Q: What does MACE-MPA-0+D3(BJ) (machine-learned potential) give for AgBO₂ (silver metaborate) [C2/c]?
A: The cell volume per atom is 12.4 Å3/atom.

Task: estimate the TPSS result for ZrSb₂ (zirconium diantimonide) [P4/nmm].
Answer: electronic density of states near the Fermi level (within about 0.2 eV) 0.409 states/eV per atom

Task: estimate the r²SCAN result for Ba2 F2 Te2 Zn1 [P4̄m2] ([001], [100] shear strain component = +2.25%).
Answer: lowest Γ-point phonon frequency excluding acoustic modes (imaginary reported as negative) 62.59 cm⁻¹, mean high-frequency relative permittivity 5.201 and direction-averaged n(0) 2.280

Q: What does HSE06 give for Cu2Te2S [C2/m] (+3% biaxial strain in the (001) plane, other dimensions held)?
A: The computed band gap is 0.00 eV.

Q: What does PBEsol give for VFeSb [P63/mmc]?
A: The unit-cell parameter a is 4.337 angstrom, the cell length c is 5.197 angstrom, the D_calc is 8.965 g/cm^3 and the mean distance to the closest neighbouring atom is 2.536 angstrom.

Task: estimate the HLE16 result for Cs2 I2 Na2 O1 [I4/mmm] (remark: doubtful).
Answer: hole eff. mass (directional harmonic avg.) 5.676 m0

Q: What does RPA@r²SCAN give for C1 F2 In2 [P3̄m1]?
A: The formation energy is -0.91 eV per atom.

Q: What does HSE06 give for F1 H4 Li5 [R3̄m]?
A: The computed band gap is 4.72 eV.